Simulation summary

Within r²SCAN+rVV10//rev-vdW-DF2, HCOOH* on CH$_3$C-precovered Rh(111), 4.0 CH$_3$C nm⁻² (1.01 nm² of surface per periodic cell) (remark: the same calculation in rev-vdW-DF2 missed its lab check on clean surfaces; an adsorbed state may be short-lived; the slab's lower magnetic state isn't used) is found to have a ΔE$_{ads}$ relative to the clean surface (positive = weaker adsorption) of 0.02 eV.

Within optB88-vdW//rev-vdW-DF2, atomic oxygen adsorbed on the Mo(110) surface at a cyclopentadienyl precoverage of 1.7 nm⁻² (1.75 nm² of surface per periodic cell) (remark: the same calculation in rev-vdW-DF2 missed its lab check on clean surfaces; the clean surface's cell may differ in width) is found to have a ΔE$_{ads}$ relative to the clean surface (positive = weaker adsorption) of 0.00 eV.

Within RPBE//rev-vdW-DF2, atomic O adsorbed on Ru(0001) precovered with 1.9 chd per nm² (1.59 nm² cell, chd: 1,3-cyclohexadiene) (remark: the same calculation in rev-vdW-DF2 missed its lab check on clean surfaces; the clean surface's cell may differ in width) is found to have a ΔE$_{ads}$ relative to the clean surface (positive = weaker adsorption) of -0.02 eV.

Within RPBE//rev-vdW-DF2, Ni(tmeda)Cl2 adsorbed on Ni/Si-terminated NiSi(111) precovered with 2.6 Si per nm² (1.54 nm² cell, tmeda: tetramethylethylenediamine) (remark: the same calculation in rev-vdW-DF2 missed its lab check on clean surfaces; an adsorbed state may be short-lived; it may split as it lands; may be bound too weakly, as this method favours another spin) is found to have a ΔE$_{ads}$ relative to the clean surface (positive = weaker adsorption) of 0.31 eV.

Al(CH3)2Cl adsorbed on Al-terminated θ-CuAl2(001) precovered with 2.2 acac per nm² (1.83 nm² cell, acac: acetylacetonate) was studied in optB88-vdW//rev-vdW-DF2 (remark: the same calculation in rev-vdW-DF2 missed its lab check on clean surfaces; the surface itself rearranges; the layer has a lower arrangement that the search missed; the clean surface's cell may differ in width; it binds differently on the clean surface), where its ΔE$_{ads}$ relative to the clean surface (positive = weaker adsorption) equals -0.41 eV.

Si$_2$H$_6$ adsorbed on the silicon-terminated (112) face of tetragonal MoSi$_2$ already covered with 19.4 molybdenum atoms per square nanometer (1.24 nm² of surface per periodic cell) was studied in rev-vdW-DF2 (remark: this method missed its lab check on clean surfaces; the surface itself rearranges; the layer rearranges into a lower form than its reference; an adsorbed state may be short-lived; it may split as it lands; it binds differently on the clean surface), where its ΔE$_{ads}$ relative to the clean surface (positive = weaker adsorption) equals -2.93 eV.

Al(CH3)3 adsorbed on Al/Ni-terminated NiAl(110) precovered with 3.7 (Cp) per nm² (1.64 nm² cell) was studied in RPBE//rev-vdW-DF2 (remark: the same calculation in rev-vdW-DF2 missed its lab check on clean surfaces; it may split as it lands; the clean surface's cell may differ in width; it binds differently on the clean surface), where its ΔE$_{ads}$ relative to the clean surface (positive = weaker adsorption) equals 0.08 eV.